{"compound": "monoclinic HfO₂", "space_group": "#14", "system": "substitutional fluorine impurity at the oxygen site adjacent to a substitutional lutetium impurity at the hafnium site, charge +1, spin 1/2, on the O site with 3 Hf at a mean 2.08 Å, about C1 symmetry, nucleus: Lu with 6 O at 2.14 to 2.38 Å and 1 F at 2.22 Å, part of the defect, 2.38 Å from the atom with the most spin", "method": "DD-PBE0 on HSE06 geometries", "atomic spin population (Voronoi partitioning) [electrons]": 0.003}
{"compound": "4H-SiC", "system": "substitutional vanadium impurity at the silicon site adjacent to the carbon self-interstitial, 4H polytype, charge +2, spin 1/2, on the quasi-cubic site of Si, about Cs symmetry, nucleus: Si with 4 C at 1.86 to 1.92 Å, 3.55 Å from the atom with the most spin, mean of 2 alike", "method": "PBEsol on HSE06 geometries", "atomic spin population (Voronoi partitioning) [electrons]": 0.032}
{"compound": "Si", "system": "gold at a substitutional site adjacent to vanadium in an interstitial position, charge -1, spin 3/2, about C3v symmetry, nucleus: Si with 4 Si at 2.34 to 2.36 Å, 5.97 Å from the atom with the most spin, mean of 3 alike", "method": "r2SCAN on HSE06 geometries", "remark": "sensitive to the k-mesh", "atomic spin population (Voronoi partitioning) [electrons]": 0.013}